Calculated properties

With PBE0-D3(BJ)//ωB97X-D3(BJ), we obtain for the gas-phase ion-pair formation e⁻ + YCl2 → YCl⁺ + Cl⁻ + e⁻ (remark: not checked against measurements) a thermochemical onset at 0 K of 7.95 eV.

Calculations on the reaction [C2F3O2]* + MoO2Cl2 → Cl* + [C2F3O2]MoO2Cl* at a full inhibitor layer of CF3COOH (bound by CF3COOH + OH* → C2O2F3* + H2O; 3.6 per nm²), less one molecule per cell, on a-Al₂O₃ with an OH site density of 7.2 sites/nm² (lateral cell area 1.11 nm², under 10 Pa of gas) with transition-state theory on HSE06-D3(BJ)//r²SCAN+rVV10 (remark: not checked against measurements; in the adsorbed product the ligand only bridges to the surface; one patch of a glass that a learned potential made; the product can fall back, so it assumes a further step that takes 1 s; the slab has a lower form; with estimated vibrations) yield a log10(r_net / s⁻¹) per site at 250 °C, competing reactions neglected of -16.0, a log10(r_net / s⁻¹) per site at 400 °C, competing reactions neglected of -15.7 and a log10(r_net / s⁻¹) per site at 550 °C, competing reactions neglected of -15.5.

With r²SCAN on r²SCAN+rVV10 geometries, we obtain for a freestanding ZrO₂ membrane with (100) faces and 6 cation layers, derived from the polar oIII polymorph (Pca2_1) (26 Å² surface cell with 1 O chemisorbed on each side in a peroxide configuration, polar along [001]) (remark: not checked against measurements; it may have no barrier to the lower form; only metastable) an E_surf (mean of both faces, relative to the crystal and free O2 at 0 K) of 1.5 J/m2, an energy measured from the monoclinic (P21/c) bulk and a reservoir of free O₂ at 0 K of 463.5 meV per cation, an adsorption energy per O atom as peroxide, relative to the bare film and O₂ (negative if favorable) of 0.064 eV and an unsigned vacuum potential jump ΔV_vac between opposite faces of 0.00 eV.

With LC-ωPBE-D3(BJ)/SMD//B3LYP-D4, we obtain for the aqueous cleavage of the Si-O bond of Si(CH3)(OH)2-OSi(OH)3 (a cluster model of a low-k organosilicate) by HF2⁻ (3 further explicit waters, etchant at 1 mol/L, associative path) (remark: this method missed its lab check) a ΔGRC relative to isolated reactants (T = 25 °C) of 3.4 kJ mol⁻¹, an activation free energy ΔG‡ from the isolated reactants to TS1 at 25 °C (H transfer with formation of the Si-F bond) of 51.2 kJ mol⁻¹, a G(first intermediate, adduct) − G(separated reactants) at 25 °C of 49.8 kJ mol⁻¹, a relative free energy at 25 °C of the adduct formed as the second intermediate, with the sum of the isolated reactants set to zero of 49.3 kJ mol⁻¹, a free energy at 25 °C of the third activated complex (cleavage of the Si-O bond) with the separated reactants taken as zero of 54.0 kJ mol⁻¹ and a Gibbs free energy change from the separated reactants to the product complex at 25 °C of 10.5 kJ mol⁻¹.

Calculations on the reaction Si-C + H2 → Si-H + H-C of one molecule with one Si-C bond in amorphous SiOCN network in which 11% of the atoms are hydrogen (simulation cell Si₄₀O₄₀N₁₈C₁₀H₁₄) (at one 1.83 Å bond picked as typical, with the attacked Si bonded to 1 O, 1 N and 2 C, and the leaving C to 4 Si at angles of 105°, 107° and 117° to the bond) with rev-vdW-DF2 on r²SCAN+rVV10 geometries (remark: not checked against measurements; the glass is a bond-switching model) yield an E(pre-reaction complex) − E(empty glass) − E(free molecule) of -0.16 eV.

With GGA-PBEsol, we obtain for Snᵢ in beta-Si₃N₄ (in the lowest-energy configuration along its migration path) (remark: not checked against measurements) a defect relaxation volume for q = 0 of 7.3 Å^3.

Calculations on the band of the antisymmetric Hf-O stretch of O bonded to three Hf (mixed with the skeletal bend at Hf bonded to seven O; the 3rd highest in wavenumber of 3 such; one mode per cell) at the reacting site after the step O-H* + HfCl4 → O-HfCl3* + HCl on hydroxylated m-HfO₂(001) (7.6 μ-OH per nm²) (supercell cross-section 1.1 nm²) with r²SCAN+rVV10 (remark: such values missed their lab check in r2SCAN+rVV10; the product may have lower forms; less sure, as it couples to atoms that were held) yield a harmonic frequency of 513 cm⁻¹ and a ν̃_harm with H replaced by ²H of 509 cm⁻¹.

With optB88-vdW//rev-vdW-DF2, we obtain for the reaction Ru(dmpd)2* + H* → Ru(dmpd)* + Hdmpd* on Ru(10-15) (Hdmpd: 2,4-dimethyl-1,3-pentadiene, dmpd: 2,4-dimethylpentadienyl) (remark: this method puts whole depositions too far uphill) a ΔE of reaction with adsorbates at infinite separation of -1.90 eV.

Calculations on Ti_Ge in tetragonal GeO₂ (most stable configuration of each charge state) with HSE (remark: not checked against measurements) yield a lowest principal value of the force dipole tensor at defect charge q = 0 (positive when it dilates the crystal) of 4.0 eV, a middle principal value of the elastic dipole tensor Pij at q = 0 (positive = expands the crystal) of 5.4 eV and a maximum eigenvalue of the elastic dipole tensor Pij for q = 0 (positive = expansive) of 6.7 eV.

With transition-state theory on optB88-vdW//r²SCAN+rVV10, we obtain for the reaction Si2Cl6 → Si(SiCl3)Cl2* + Cl* on clean (100)-oriented TiN surface (lateral cell area 1.16 nm², under 10 Pa of gas) (remark: r2SCAN+rVV10 missed its lab check on sticking probabilities; a lower path may exist; an unconfirmed saddle; the adsorbed molecule has a nearly broken bond; the product can fall back, so it assumes a further step that takes 1 s; the product is barely a minimum; with estimated vibrations) a log10(r_net / s⁻¹) per site at 150 °C, competing reactions neglected of -3.2, a log10(r_net / s⁻¹) per site at 250 °C, competing reactions neglected of -2.7, a log10(r_net / s⁻¹) per site at 350 °C, competing reactions neglected of -2.3 and a log10(r_net / s⁻¹) per site at 450 °C, competing reactions neglected of -2.0.

With HSE06 ΔSCF on r²SCAN+rVV10 geometries, we obtain for a C atom (bonded to 3 C and Hf; one of 2 alike) of intact adsorbed Hf(MeCp)2Me(OMe) on dried amorphous SiO2, with strained, exposed Si and 1.4 free OH per nm² (coverage 0.69 per nm²) (remark: not checked against measurements; one small patch, and a learned potential made the glass; the surface is metastable, as it has a lower form) a core-level C 1s binding-energy shift (relative to C bonded to 3 C and Hf in gaseous Hf(MeCp)2Me(OMe)) of -0.25 eV.

Calculations on the reaction cyclo[C(CH2CH3)(Si)CHCHCHCH]* → (EtCp)* + Si* on Si-terminated CoSi2(111) with harmonic transition-state theory on r²SCAN+rVV10//rev-vdW-DF2 (remark: the same calculation in rev-vdW-DF2 missed its lab check on barriers) yield a log10(kf/s⁻¹) at 200 °C of 3.6, a log10(kf/s⁻¹) at 300 °C of 5.2, a log10(kf/s⁻¹) at 400 °C of 6.3 and a lg(k_rev/s⁻¹) at 300 °C, site-normalised, unit coverages of 5.2.

Calculations on Se_C in 4H-SiC (hexagonal C site, spin moment 1 μB in charge state +1 and 0 μB in charge state 0) with HISS (remark: from an extrapolated curve; such barriers missed their lab check, and real ones can be far lower) yield a classical barrier to electron trapping by the defect in charge state +1, from configuration-coordinate curves of 0.01 eV.

Calculations on the reaction [C6H5N]H* + Hf(NMe2)4 → [C6H5N]Hf(NMe2)3* + HNMe2 (Hf(NMe2)4 = tetrakis(dimethylamido)hafnium) at a full inhibitor layer of aniline (bound by aniline + OH* → C6H6N* + H2O; 2.7 per nm²) on a-TiO₂ with an OH site density of 4.1 sites/nm² (lateral cell area 1.46 nm², under 10 Pa of gas) with transition-state theory on HSE06-D3(BJ)//r²SCAN+rVV10 (remark: not checked against measurements; one patch of a glass that a learned potential made; with estimated vibrations) yield a lg(k/s⁻¹) for the reaction starting from the adsorbed state, 250 °C of -4.1.

Calculations on the reaction O(surface) + 2 HF(g) → 2 F(surface) + H2O(g) on initially bare MgO(100) after substitution of 8.5 O per nm², each by 2 F (1.41 nm^2 surface supercell) with RPBE//r²SCAN+rVV10 (remark: not checked against measurements; a rebuilt layer, which a real surface needn't reach) yield an avg. reaction energy, zero to current coverage of -2.02 eV and an average reaction energy from 5.7 per nm² to this coverage of -2.14 eV.

With r²SCAN + T-matrix and Boltzmann transport, we obtain for C_Ge in zinc-blende Ge₀.₅Si₀.₅ (F4̄3m) (ordered structure, neutral charge state, defect concentration 1×10²⁰ cm⁻³) (remark: this method missed its lab check; the real, disordered material conducts heat much less well) an average inverse relaxation time for phonon-defect scattering at 0.5 THz (force-constant change ΔK only) of 0.0013 ns⁻¹, an average inverse relaxation time for phonon-defect scattering at 1 THz (force-constant change ΔK only) of 0.026 ns⁻¹, an average inverse relaxation time for phonon-defect scattering at 1.5 THz (force-constant change ΔK only) of 0.20 ns⁻¹, an average inverse relaxation time for phonon-defect scattering at 2 THz (force-constant change ΔK only) of 1.2 ns⁻¹, an average inverse relaxation time for phonon-defect scattering at 3 THz (force-constant change ΔK only) of 22 ns⁻¹ and an average inverse relaxation time for phonon-defect scattering at 4 THz (force-constant change ΔK only) of 71 ns⁻¹.

With HSE06 ΔSCF on r²SCAN geometries, we obtain for V_O-C_O in ordered Hf₀.₅Zr₀.₅O₂ (Pc) (polar orthorhombic phase, Hf and Zr in alternate (001) planes, charge -2, on the O site with 2 Hf at 2.13 to 2.25 Å and 2 Zr at 2.13 to 2.26 Å and the O site with 2 Hf at 2.12 to 2.24 Å and 2 Zr at 2.15 to 2.26 Å, atom: Zr with 1 C at 2.10 Å and 5 O at 2.12 to 2.27 Å, 2.1 Å from the defect) (remark: such values missed their lab check, which had only other elements) a Zr 3d binding energy shift with respect to the pristine bulk of -2.35 eV.

With PBEsol on r²SCAN geometries, we obtain for an Bi atom dissolved interstitially in amorphous WN (initial guess: largest voids, structure relaxed, mean across sites) (remark: not checked against measurements; a learned potential made the glass; the glass settled further at some sites) an E_sol vs. bulk Bi of 1.54 eV.

Calculations on a Ga atom (bonded to 4 O; 3.16 Å from the defect) at interstitial H (charge -1; as a hydroxyl; nearest metals Ga at 2.5 Å, In at 2.7 Å, Ga at 3.2 Å, In at 3.2 Å and Ga at 3.5 Å) in amorphous InGaZnO_x (In/Ga/Zn molar ratio 2/2/1) with r²SCAN (remark: not checked against measurements; a learned potential made the glass; it may ionize in a larger cell; metals trap two of the electrons, and in HSE06 such forms are almost never as stable as charge +1; includes a lasting rearrangement of the glass; without the cell's charged background, about 0.2 eV higher per unit of positive charge; with the core hole its sign may differ) yield a Ga 1s XPS binding energy shift (initial-state approximation) referenced to the mean of all Ga sites in the defect-free film of -0.28 eV and an initial-state contribution to the Ga 1s binding energy shift, referenced to the same atom with no defect present of -0.39 eV.

With PBE0-D3(BJ)//ωB97X-D3(BJ), we obtain for TaHF → TaH + F (gas phase) (remark: not checked against measurements; includes a large, rough spin-orbit shift; a ground state's spin is unsure) an energy required to break the bond at T = 0 K of 6.48 eV.

With GGA-PBEsol, we obtain for a rutile TiO₂ supercell (8 formula units) with 1 Ga and 1 P substituting for Ti atoms (configuration: lowest energy found, geometry: stress-free, space group: P1, axes: ideal rutile with a ≤ b, single domain, 0 K, fixed strain) (remark: the same calculation in r2SCAN+rVV10 missed its lab check; functionals give different space groups; seems to include a switch that may be irreversible; the cell is polar, so this may be a frozen ferroelectric's response; undoped rutile TiO2 comes out much too soft) a b-axis relative permittivity between −1 and +1 MV/cm of 102, a polarization change ΔP along b under a field of 1 MV/cm applied in the stiffer sense of 7.14 μC/cm², an energy storage density at 1 MV/cm along b, in the stiffer direction of 3.45 J/cm³, an induced polarization along b at 1 MV/cm for the field polarity with the larger response of 10.72 μC/cm² and a stored energy density ∫E dP from 0 to 1 MV/cm along b, on the softer side of the P–E curve of 4.00 J/cm³.

Calculations on Zn at the Σ13 (510) symmetric tilt grain boundary about [001] in bcc Mo (one Mo atom replaced by solute per 0.76 nm² of GB, 1.3 Å from the boundary plane) with r²SCAN (remark: this method missed its lab check) yield an E_seg vs. substitutional solute in bulk Mo (E_seg < 0: segregation favored) of -0.65 eV.

With r²SCAN, we obtain for off-center substitutional O at the Ni site in Ni₂Al₃ (P3̄m1) (remark: another form has nearly the same energy) a defect relaxation volume (180-site supercell) of 1.5 Å^3, a minimum interatomic distance between the defect atom and Al of 1.77 Å, an off-center displacement of the O defect atom of 1.18 Å and a Bader net charge of the oxygen atom forming the defect of -1.83 e.

With r²SCAN, we obtain for Cl replacing Mo at the coincidence heterointerface of the tetragonal polymorph of MoSi₂, (110) face, and the Ta-terminated (0001) face of WC-prototype TaN (substituting for Mo 0.3 Å from the interface plane, one solute atom per 0.71 nm², matched at 4:9 surface cells, rotated by 0.1°, TaN strained by 2.8% and 2.5%) (remark: not checked against measurements; an idealized interface, with no sites tried inside the TaN; the solute relaxes over 1 Å off that site) a segregation energy from substitutional solution in the MoSi₂ bulk (negative when the solute is bound) of -1.36 eV.